First-principles data

Q: What does WC give for Sc4Pt2PdAg (R-3m)?
A: The electronic DOS in a window of about ±0.4 eV centered on the Fermi energy is 0.723 states/eV per atom.

Q: What does DFT (PBEsol) give for V4Ru3Co (P4/mmm)?
A: The K_0 is 261 GPa.

Task: estimate the DFT (r2SCAN) result for a slab model of the (101) surface of SnInCu (≈11-Å-thick layer, film plane {111} in the underlying cubic frame, outermost In exchanged for Bi) (remark: doubtful).
Answer: electronic DOS in a window of about ±0.2 eV centered on the Fermi energy 0.416 states/eV per atom

Task: estimate the hybrid DFT (HSE06) result for Mg2C(110) (Fm-3m) (7.7 Å thick).
Answer: CBM depth below vacuum 3.3 eV

Q: What does PET-OMat-S (machine-learned potential) give for In2Ru8Sc5Hf (P2/m)?
A: The K_0 is 151 GPa.

Q: What does r²SCAN+D3(BJ) give for a 2D sheet of TaPt3TeSe7 (Pm) (2-layer slab)?
A: The electronic DOS in a window of about ±0.2 eV centered on the Fermi energy is 0.378 states/eV per atom.

Q: What does r²SCAN+D3(BJ)-ATM give for V2Ca2O7(110) (C2/m) (16.7 Å thick)?
A: The ionization energy is 7.1 eV.

Task: estimate the r²SCAN+rVV10 result for NbZr3N4 (R-3m).
Answer: enthalpy of formation -1.8 eV/atom

Q: What does hybrid DFT (HSE06) give for a titanium-on-scandium substitution (TiSc) in Zn4ScLa (F-43m) (1 of 4 replaced)?
A: The electronic DOS in a window of about ±0.4 eV centered on the Fermi energy is 0.460 states/eV per atom, the degree of spin polarisation around E_F is 5.82 %, the total spin magnetic moment of the cell is 3.364 μ_B and the maximum local spin moment is 2.055 μ_B.

Q: What does optB86b-vdW give for a gold-on-ruthenium substitution (AuRu) in RuLa3 (Pnma) (1 of 8 replaced) (remark: doubtful: it includes the strain energy of another functional's geometry)?
A: The substitution energy is -1.0 eV.

Task: estimate the DFT (PBEsol) result for MnTi2CrZr2 (Cmcm).
Answer: polycrystalline transverse sound velocity 2.301 km/s and θ_D from elastic constants 306.4 K

Task: estimate the DFT (r2SCAN) result for a slab model of the (010) surface of Rh2Cr (~14 Å slab cut parallel to {10-10} of the hexagonal parent structure, with Ir occupying the outermost Rh sites).
Answer: electronic DOS in a window of about ±0.2 eV centered on the Fermi energy 1.206 states/eV per atom

Q: What does hybrid DFT (HSE06) give for ordered Ga0.4Al0.6As0.2Sb0.8(010) (Cm) (6.4 Å thick)?
A: The ionization energy is 5.3 eV.

Q: What does PET-MAD-S 1.6 (machine-learned potential) give for ordered LaCuGe0.5Sn0.5(11-20) (P-6m2) (8.8 Å thick)?
A: The specific surface energy is 1.3 J/m².

Task: estimate the DFT (r2SCAN) result for W3VN4 (Imm2).
Answer: electronic DOS in a window of about ±0.2 eV centered on the Fermi energy 0.501 states/eV per atom

Task: estimate the SevenNet-0 (machine-learned potential) result for Ni2IrHfGe2 (P4mm).
Answer: volume 14 Å^3/atom